With r²SCAN, we obtain for an In atom (bonded to 5 O; 2.81 Å from the defect) at interstitial H (charge -1; as a hydroxyl; nearest metals Zn at 2.4 Å, Zn at 2.4 Å, Zn at 2.5 Å, Zn at 2.5 Å and Ga at 2.6 Å) in low-density amorphous InGaZnO4 (4.75 g/cm³) (remark: such values missed their lab check, which had only other elements; a learned potential made the glass; it may ionize in a larger cell; metals trap two of the electrons, and in HSE06 such forms are almost never as stable as charge +1; the sign means little, as η is near 1) a quadrupole coupling C_Q of ¹¹⁵In of -138 MHz and a field-gradient asymmetry η of 0.93.